{"compound": "dicalcium ferrite", "space_group": "Pnma", "method": "BLYP", "remark": "in its own antiferromagnetic order", "net spin moment [μB/atom]": 0.0}
{"compound": "andradite (Ca3Fe2Si3O12)", "method": "PBE+U", "remark": "in its own antiferromagnetic order", "net spin moment [μB/atom]": 0.0}
{"compound": "nickel subsulfide", "space_group": "R32", "method": "vdW-DF3-opt2", "net spin moment [μB/atom]": 0.0}
{"compound": "chromium(II) chloride", "space_group": "Pnnm", "method": "SCAN", "remark": "in its own antiferromagnetic order", "net spin moment [μB/atom]": 0.0}
{"compound": "nickel sulfate", "space_group": "Cmcm", "method": "B3LYP", "remark": "in its own antiferromagnetic order", "net spin moment [μB/atom]": 0.0}
{"compound": "gadolinium gallium garnet", "space_group": "Ia-3d", "method": "BEEF-vdW", "remark": "in its own antiferromagnetic order", "net spin moment [μB/atom]": 0.0}
{"compound": "GdRh2Si2", "space_group": "I4/mmm", "method": "PBE0", "remark": "in its own antiferromagnetic order", "net spin moment [μB/atom]": 0.0}
{"compound": "Mn2Mo3O8", "space_group": "P63mc", "method": "r2SCAN+D4", "net spin moment [μB/atom]": 0.0}